LDA + Landauer transport gives the symmetric [11̄0] tilt boundary Σ19 (116) with Mn solute in its core in body-centred cubic Mo (on Mo sites, solute coverage 3.27 atoms/nm²) (remark: the same calculation in r2SCAN missed its lab check on pure metals' clean boundaries; what a magnetic solute adds depends strongly on the functional; the functionals differ on the solute's moment; may not be converged; the boundary changed form in its last relaxation; its magnetic state is unsure) a ΔRA relative to the clean boundary of -0.157 fΩ m², an areal resistance of 0.651 fΩ m², a mean electron reflectivity of 45.6 % and a ballistic Landauer conductance per unit area of 0.7001 ×10¹⁵ S/m².